{"formula": "CH3 adsorbate on the (101) surface of α-cristobalite SiO2 bearing 2.4 Me3SiO– and 2.4 OH groups per nm²", "case": "molecularly adsorbed at 0.61 per nm²", "xc": "RPBE-D3//r²SCAN+rVV10", "remark": "not checked against measurements; distant slab atoms move, so it may depend on the cell's size; one of several forms of this termination; at best metastable, as a reacted form is lower in r2SCAN+rVV10", "adsorption energy (negative if bound) [eV]": -0.23}
{"formula": "cod adsorbed on Al/Ir-terminated IrAl(110)", "case": "cod: 1,5-cyclooctadiene", "xc": "r²SCAN+rVV10//rev-vdW-DF2", "remark": "the same calculation in rev-vdW-DF2 missed its lab check", "adsorption energy (negative if bound) [eV]": -2.23, "formation energy (against CH4(g) and H2(g)) [eV]": 6.98}
{"formula": "adsorbed SiHI3 on the Si termination of C49-TiSi2(021) (indexed with a < c < b)", "xc": "optB88-vdW//rev-vdW-DF2", "remark": "the same calculation in rev-vdW-DF2 missed its lab check", "adsorption energy (negative if bound) [eV]": -0.73, "formation energy (against HI(g), SiH4(g) and H2(g)) [eV]": -2.79}
{"formula": "surface-bound CH3NH2 on silicon-terminated NbSi2(10-12)", "xc": "optB88-vdW//rev-vdW-DF2", "remark": "the same calculation in rev-vdW-DF2 missed its lab check; the surface itself rearranges", "adsorption energy (negative if bound) [eV]": -1.07, "formation energy (against CH4(g), NH3(g) and H2(g)) [eV]": -0.04}
{"formula": "HfCl4/m-WO3(001) (clean surface)", "case": "molecularly adsorbed at 0.92 per nm²", "xc": "ωB97M-V//r²SCAN+rVV10", "remark": "not checked against measurements", "adsorption energy (negative if bound) [eV]": -1.53}
{"formula": "InMe2Cl adsorbed on hydroxylated α-Al2O3(0001), with 15.3 bridging OH per nm²", "case": "molecularly adsorbed at 0.73 per nm²", "xc": "HSE06-D3//r²SCAN+rVV10", "remark": "not checked against measurements; counts from the monomer, though the vapour can be largely dimers", "adsorption energy (negative if bound) [eV]": -1.78}
{"formula": "AlH2(Me-amd) adsorbed on Al/Co-terminated CoAl(110)", "case": "Me-amd: N,N'-dimethylacetamidinate", "xc": "r²SCAN+rVV10//rev-vdW-DF2", "remark": "the same calculation in rev-vdW-DF2 missed its lab check; the slab's lower magnetic state isn't used", "adsorption energy (negative if bound) [eV]": -4.25, "formation energy (against Al(s), CH4(g), NH3(g) and H2(g)) [eV]": 0.51}
{"formula": "CO adsorbed on the clean Pt(111) surface", "case": "molecularly adsorbed at 0.94 per nm²", "xc": "vdW-DF2", "remark": "the same calculation in r2SCAN+rVV10 missed its lab check", "adsorption energy (negative if bound) [eV]": -1.14}
{"formula": "B2H6 adsorbed on AlN(0001), with NH2 on three in four of the top Al atoms and NH3 on the rest", "case": "coverage 1.00 per nm², intact", "xc": "r²SCAN+rVV10", "remark": "not checked against measurements; the slab has an unscreened polarization field", "adsorption energy (negative if bound) [eV]": -0.27}
{"formula": "cyclo[C(CH2)CHCHCHCH] adsorbed on Ru(0001)", "xc": "RPBE//rev-vdW-DF2", "remark": "the same calculation in rev-vdW-DF2 missed its lab check", "adsorption energy (negative if bound) [eV]": -2.05, "formation energy (against CH4(g) and H2(g)) [eV]": 6.39}
{"formula": "Zr(NMe2)4 adsorbed on bare Si0.5Ge0.5(100), with buckled dimers (p(2×2))", "case": "molecularly adsorbed at 0.82 per nm²", "xc": "RPBE-D3//r²SCAN+rVV10", "remark": "the same calculation in r2SCAN+rVV10 missed its lab check; one random arrangement of the alloy", "adsorption energy (negative if bound) [eV]": -3.23}
{"formula": "W(CO)6 adsorbed on the clean W(110) surface", "case": "molecularly adsorbed at 0.88 per nm²", "xc": "rev-vdW-DF2", "remark": "the same calculation in r2SCAN+rVV10 missed its lab check; partly dissociated, with a bond stretched by over 18%; at best metastable, as a reacted form is lower in r2SCAN+rVV10", "adsorption energy (negative if bound) [eV]": -4.84}
{"formula": "CH3Br(ads) on TiSi(210) (Si-term., b < c < a)", "xc": "r²SCAN+rVV10//rev-vdW-DF2", "remark": "the same calculation in rev-vdW-DF2 missed its lab check", "adsorption energy (negative if bound) [eV]": -0.84, "formation energy (against CH4(g), HBr(g) and H2(g)) [eV]": 0.01}
{"formula": "CF4 adsorbed on fluorinated monoclinic HfO2(001), with 7.6 bridging F per nm²", "case": "coverage 0.95 per nm², intact", "xc": "rev-vdW-DF2//r²SCAN+rVV10", "remark": "not checked against measurements; one of several forms of this termination; the surface is metastable, as it has a lower form", "adsorption energy (negative if bound) [eV]": -0.24}
{"formula": "SiF4 on a Ge(100)-(2×1) slab whose dimer atoms each carry one H", "case": "molecularly adsorbed at 0.78 per nm²", "xc": "ωB97M-V//r²SCAN+rVV10", "remark": "not checked against measurements", "adsorption energy (negative if bound) [eV]": -0.28}
{"formula": "SiH4 adsorbed on θ-TaN(0001), with a full layer of NH in the places of the next N", "case": "coverage 1.12 per nm², intact", "xc": "vdW-DF2", "remark": "not checked against measurements; an idealized termination", "adsorption energy (negative if bound) [eV]": -0.22}
{"formula": "HCl* on Si-terminated tetragonal MoSi2(112) with F* preadsorbed at 9.7 nm⁻²", "case": "1.24 nm² of surface per periodic cell", "xc": "RPBE//rev-vdW-DF2", "remark": "the same calculation in rev-vdW-DF2 missed its lab check on clean surfaces; the surface itself rearranges; may include a further rebuilding of the surface", "adsorption energy (negative if bound) [eV]": 0.08, "change in adsorption energy from the clean surface (positive if weaker) [eV]": 0.07}
{"formula": "SiCl4 adsorbed on TiN(111), with a full layer of O in the places of the next N, and H on one O in three", "case": "coverage 1.08 per nm², intact", "xc": "r²SCAN+rVV10", "remark": "not checked against measurements; an idealized termination", "adsorption energy (negative if bound) [eV]": -0.52}
{"formula": "AlCl3 on a Si(100)-(2×1) slab whose dimer atoms each carry one Cl", "case": "molecularly adsorbed at 0.85 per nm²", "xc": "r²SCAN+rVV10", "remark": "not checked against measurements; counts from the monomer, though the vapour can be largely dimers", "adsorption energy (negative if bound) [eV]": -0.48}
{"formula": "WF6/fluorinated m-ZrO2(-111) (18.0 F nm⁻²)", "case": "molecularly adsorbed at 0.75 per nm²", "xc": "r²SCAN+rVV10", "remark": "not checked against measurements; the surface is metastable, as it has a lower form", "adsorption energy (negative if bound) [eV]": -0.51}
{"formula": "Rh(CH2CHCH2)(CO)2 adsorbed on Si-terminated MnP-type RhSi(011) (axes b < a < c)", "xc": "optB88-vdW//rev-vdW-DF2", "remark": "the same calculation in rev-vdW-DF2 missed its lab check", "adsorption energy (negative if bound) [eV]": -2.73, "formation energy (against Rh(s), CH4(g), H2O(g) and H2(g)) [eV]": 4.71}
{"formula": "AlMe3 adsorbed on bare MgO(100)", "case": "coverage 0.71 per nm², intact", "xc": "ωB97M-V//r²SCAN+rVV10", "remark": "not checked against measurements; counts from the monomer, though the vapour can be largely dimers", "adsorption energy (negative if bound) [eV]": -2.01}
{"formula": "CH3* on Ir(211)", "xc": "optB88-vdW//rev-vdW-DF2", "remark": "the same calculation in rev-vdW-DF2 missed its lab check", "adsorption energy (negative if bound) [eV]": -2.60, "formation energy (against CH4(g) and H2(g)) [eV]": -0.19}
{"formula": "EtI adsorbed on β-Si3N4(0001) with 6.0 NH2 and 6.0 NH per nm²", "case": "molecularly adsorbed at 0.67 per nm²", "xc": "rev-vdW-DF2//r²SCAN+rVV10", "remark": "not checked against measurements", "adsorption energy (negative if bound) [eV]": -0.40}